Calculated properties

K8NaLi3Sb4 (Imm2) / r2SCAN / E_f -0.6 eV/atom
Al2Ga2P3As (P3m1) / vdW-DF-cx (remark: doubtful: it includes the strain energy of another functional's geometry) / E_f -0.5 eV/atom
LaNiCd (P-62m) / PBEsol / E_f -0.3 eV/atom
MoRhCo (P2_1/m) / HSE06 (remark: doubtful: it includes the strain energy of another functional's geometry) / E_f 0.2 eV/atom
La4Au3Ge (Pmm2) / PET-OMat-S (machine-learned potential) / E_f -0.8 eV/atom
Sn2Ti2S3Te5 (P3m1) / optB88-vdW / E_f -0.5 eV/atom
WPt3 (P4/mmm) / RPA@r2SCAN / E_f -0.2 eV/atom
Ga2TeSe (P-6m2), ordering with P-6m2 symmetry, 0% of pairs unlike / r2SCAN+D3(BJ) / E_f -0.5 eV/atom